We ran HSE on the Ta-Ru compound Ta₂Ru₃ (Fmmm) and found that its calculated E_gap is 0.00 eV.
We ran LDA on Ga₂NSb (Pmc2₁) and found that its calculated E_gap is 0.00 eV.
When the Nb-Au compound NbAu₂ (P6/mmm) (P = 8 GPa) is calculated with HSE, the calculated E_gap is 0.00 eV.
We ran GGA-PBEsol on LaZnSi (P4/nmm) (on the lattice of LaZnAl) and found that its calculated E_gap is 0.00 eV.
When Pt2AgZn (P4/mmm) (at 6 GPa) is calculated with r²SCAN, the calculated E_gap is 0.00 eV.
We ran rSCAN on LaFClI (R3m) (+1.5% (0001) biaxial strain, out-of-plane dimension fixed) and found that its calculated E_gap is 3.40 eV.
In the lab, MgTe (phase not stated) shows a band gap of 3.49 eV. We ran HSE06+D3(BJ) on MgTe (R-3m) and found that its calculated E_gap is 2.82 eV.
We ran HSE on ZnLiPSe₄ (I4̄) and found that its calculated E_gap is 2.71 eV.